Simulation summary

tetragonal Na₄MgTe₂Cl₂ (I4/mmm, No. 139), (100)-oriented surface, t_film = 5.9 Å | PET-OMat-S+D3(BJ) (machine-learned potential) | surface energy σ 0.24 J/m²